| compound | system | functional | remark | shift of the vacuum level by the adsorbate (relative to the adsorbate-free surface) [eV] |
|---|---|---|---|---|
| fluorinated wurtzite ZnO(10-10) with 11.9 F per nm² | reacted NF3 (split into NO (with O from the slab, with no bond to the surface) and 3 × F (on Zn)), surface concentration Γ = 0.75 nm⁻² | r2SCAN on r2SCAN+rVV10 geometries | the surface is metastable, as it has a lower form; other products may be lower | -1.10 |
| (101)-oriented α-cristobalite SiO2 with a single-silanol surface concentration of 4.9 × 10¹⁴ cm⁻² | adsorbed product of the step O-ZnCl* + Sb(SiMe3)3 → O-Zn(Sb(SiMe3)2)* + SiMe3Cl (earlier: ZnCl2 binds at O-H and loses Cl as HCl), surface concentration Γ = 0.61 nm⁻² | r2SCAN on r2SCAN+rVV10 geometries | the product may have lower forms | -0.52 |
| fluorinated monoclinic HfO2(-111) surface (18.3 F/nm²) | intact adsorbed HNMe2, surface concentration Γ = 0.76 nm⁻² | r2SCAN on r2SCAN+rVV10 geometries | the surface is metastable, as it has a lower form; a bond of the surface opens | -0.67 |